First-principles data

| crystal | space group | functional | remark | formation enthalpy [eV per atom] |
|---|---|---|---|---|
| Ag3InAu4Sr4 | P1 | LDA | doubtful: it includes the strain energy of another functional's geometry | -0.54 |
| TiZrAg | I4mm | PET-OMat-S (machine-learned potential) | - | -0.09 |
| Ni3Hf5 | P4/mmm | SevenNet-0 (machine-learned potential) | - | -0.36 |
| SnCaN2O8 | C2/m | PBEsol | - | -0.92 |
| Zn4AsPN6 | Cm | vdW-DF3-opt1 | - | -0.30 |
| FeMn2Si | F-43m | r2SCAN+rVV10 | not the ground state | -0.14 |
| BaSrZn2In2 | P-3m1 | SG4 | - | -0.31 |
| AlLu2Si2 | Immm | MACE-MPA-0 (machine-learned potential) | - | -0.70 |
| KReCl6 | R-3 | r2SCAN | - | -1.20 |
| InMn2Ge | P4/mmm | rev-vdW-DF2 | - | 0.15 |
| In2ScAg3Se6 | C2/m | r2SCAN+SOC | - | -0.68 |
| ordered Cs0.5K0.25Rb0.25AuSe | Imm2 | mBEEF | - | -0.91 |
| V3HfC2N2 | Pmmm | optB86b-vdW | doubtful: it includes the strain energy of another functional's geometry | -0.95 |
| ordered Rb0.6Li0.4I | Immm | PBEsol | - | -1.53 |
| Cu2P | Fm-3m | r2SCAN | - | -0.12 |
| SnLa2CaN | P4/mmm | LDA+SOC | doubtful: it includes the strain energy of another functional's geometry | -1.14 |
| HfNbCGa | P63mc | r2SCAN | - | -0.77 |
| CuLi4NBr2 | Immm | r2SCAN+D3(BJ) | doubtful: it includes the strain energy of another functional's geometry | -1.10 |
| AlHf2C MAX phase | P63/mmc | SOGGA | - | -0.74 |
| KSbS2 | P-3m1 | r2SCAN | - | -0.78 |
| RhCaCl6 | R-3m | MS0 | - | -1.23 |
| Ra2SrS3 | Immm | SOGGA11 | - | -1.83 |
| Sr2RuGa | R3m | r2SCAN+SOC | - | -0.23 |
| BaCaLi2P2 | P-3m1 | PET-MAD-S 1.6 (machine-learned potential) | - | -1.16 |
| NbCsS2 | P-6m2 | SCAN | doubtful: it includes the strain energy of another functional's geometry | -1.30 |
| Zn2C | P63/mmc | optB88-vdW | - | 0.91 |
| AuAgPt8 | P2/m | LDA | doubtful: it includes the strain energy of another functional's geometry | 0.02 |
| Ga5NSb4 | Cm | HSE06 | doubtful: it includes the strain energy of another functional's geometry | -0.09 |
| PdSnS3 | C2/m | rVV10 | - | -0.43 |
| WTa2Pt | P4/mmm | PBEsol | - | -0.28 |
| NiPt2Mo | P4/mmm | SevenNet-l3i5 (machine-learned potential) | - | -0.23 |
| GaHg2CuTe3S | Cm | r2SCAN | - | -0.29 |